Calculated properties

We ran DFT-PBE on orthorhombic CoNiF4 [Cmmm] (remark: doubtful: the run may have ended in a false, metastable or unconverged electronic or spin state) and found that its lowest zone-center optical phonon frequency (negative if imaginary) is 78.74 cm⁻¹. When HfZrO4 [Pban] is calculated with DFT-PBEsol, the lowest zone-center optical phonon frequency (negative if imaginary) is 94.32 cm⁻¹, the mean high-frequency relative permittivity is 5.368 and the orientationally averaged refractive index in the long-wavelength limit is 2.317. We ran CHGNet 0.3.0 (machine-learned potential) on CoZn [P-6m2] (+0.75% biaxial strain in the (0001) plane) and found that its lowest zone-center optical phonon frequency (negative if imaginary) is 120.6 cm⁻¹. When 1T-hafnium disulphide [P-3m1] is calculated with DFT (LDA), the lowest zone-center optical phonon frequency (negative if imaginary) is 155.7 cm⁻¹. When A15 V3Si [Pm-3n] is calculated with BLYP, the lowest zone-center optical phonon frequency (negative if imaginary) is 34.94 cm⁻¹. We ran DFT-PBE on rhombohedral ordered Sc0.5In0.5N [R-3m] (at a pressure of 8 GPa) and found that its lowest zone-center optical phonon frequency (negative if imaginary) is 141.2 cm⁻¹, its mean high-frequency relative permittivity is 8.947, its orientationally averaged refractive index in the long-wavelength limit is 2.991 and its ne − no is -0.082. When monoclinic PbZn5S3Se3 [Cm] is calculated with PET-MAD-S 1.6+D3(BJ) (machine-learned potential), the lowest zone-center optical phonon frequency (negative if imaginary) is 16.40 cm⁻¹. When rhombohedral Ba2PCl [R-3m] (+1.5% uniaxial deformation along [1-100]) is calculated with DFT (LDA), the lowest zone-center optical phonon frequency (negative if imaginary) is 76.65 cm⁻¹. When orthorhombic Bi2RuAlO6 [Pmm2] is calculated with PET-OMat-S (machine-learned potential), the lowest zone-center optical phonon frequency (negative if imaginary) is -95.50 cm⁻¹. When PdTe2 [P-3m1] is calculated with DFT-PBEsol, the lowest zone-center optical phonon frequency (negative if imaginary) is 75.55 cm⁻¹. We ran DFT (LDA) on trigonal Bi2SbTe3 [P3m1] and found that its lowest zone-center optical phonon frequency (negative if imaginary) is 20.44 cm⁻¹. We ran MACE-MPA-0 (machine-learned potential) on a sheet of GeGa2Te4 and found that its lowest zone-center optical phonon frequency (negative if imaginary) is -51.26 cm⁻¹. We ran r²SCAN+rVV10 on trigonal ordered Cd0.5Zn0.5O [P3m1] and found that its lowest zone-center optical phonon frequency (negative if imaginary) is 62.01 cm⁻¹. We ran rigid-ion Morse (force field) on brookite titania (+3% biaxial strain parallel to (100)) and found that its lowest zone-center optical phonon frequency (negative if imaginary) is 140.5 cm⁻¹. When hcp cadmium metal is calculated with DFT-r2SCAN, the lowest zone-center optical phonon frequency (negative if imaginary) is 36.47 cm⁻¹. We ran DFT-PBE on orthorhombic YSc2In2N5 [Immm] ((001) in-plane biaxial strain of +1.6%, no out-of-plane cell relaxation) and found that its lowest zone-center optical phonon frequency (negative if imaginary) is 85.29 cm⁻¹.